Computed values

Formula  Symmetry  Theory  Shear modulus [GPa]  Young's modulus [GPa]
triclinic Ag3Bi2NaNi4O24V6  P-1, triclinic  r2SCAN+U  32  88
orthorhombic Ca2Ga2O5  Ima2, orthorhombic  r²SCAN  69  178